[RPBE on r2SCAN geometries] Ni-site Au in amorphous Ni55W45, mean over sites (remark: not checked against measurements; a learned potential made the glass; some hops end in hardly any well; only 1 site gave a value; sites were chosen for an easy hop of the host's atom): barrier to hop into a neighbouring Ni vacancy = 1.65 eV